Calculated properties

OFR2 predicts that a Sb atom occupying a Bi lattice site in PtBi2 (P-3m1, trigonal) (x_Sb = 16.7%) has a density of electronic states g(E) within roughly 0.4 eV on either side of the Fermi level of 0.556 states/eV per atom.